| compound | space group | system | method | result |
|---|---|---|---|---|
| monoclinic BiCs3O | #8 | - | DFT-HSE06 | computed energy band gap 1.3 eV |
| tetragonal Mo3Ti2S | #129 | - | rev-vdW-DF2 | ΔEf -0.5 eV per atom |
| Al3TiN4 | Pmn21 | - | DFT-r2SCAN | calculated density 3.50 g/cc; ΔE vs. competing phases 240 meV/atom; cohesive energy Ec 5.80 eV per atom |
| Sc6NbTe7I7 | R32 | - | r²SCAN+D4 | computed smallest direct gap 0.42 eV |
| orthorhombic FeHfSi | #62 | without spin polarization | DFT-r2SCAN | ΔEf -0.6 eV per atom |
| K3VO4 | P213 | - | a learned potential, on slabs that it relaxed and DFT didn't | weighted surface energy ⟨γ⟩ from the Wulff construction (slabs optimised with an ML potential, not with DFT) 0.41 J/m²; area fraction of the dominant facet family in the Wulff shape (MLIP-relaxed slabs, no DFT relaxation) 81 %; equilibrium crystal shape (ECS) flatness (slabs relaxed by ML potential, not DFT) 1; elongation of the Wulff construction from slabs optimized with a machine learning interatomic potential but not with DFT 1; ECS sphericity from MLFF-relaxed slabs without DFT relaxation 0.94 |
| orthorhombic LiBC | #64 | - | TASK | computed energy band gap 0.4 eV |
| MgZr2TiC2N2 | R-3m | - | DFT-r2SCAN | net spin moment 0.0 μB/atom |
| MgGeV2O8 | P-4 | (001) surface | DFT-r2SCAN | surface energy γ 0.7 J/m² |
| Rb2SnBr4 | Cmmm | - | r²SCAN+rVV10 | crystal elongation from the Wulff construction 1.25; flatness of the equilibrium crystal shape 1.1; area fraction of the dominant facet family in the Wulff shape 66 %; weighted surface energy of the Wulff shape 0.14 J/m²; formation energy ΔEf for a 5 nm crystallite -1.414 eV per atom |
| trigonal SnZr20Sb12N3 | #162 | - | DFT-r2SCAN | ΔEf -1.0 eV per atom |
| tetragonal CdMg3Te4 | #121 | - | r²SCAN+rVV10 | calculated density 4.29 g/cc; ΔE vs. competing phases 2 meV/atom; cohesive energy Ec 3.00 eV per atom |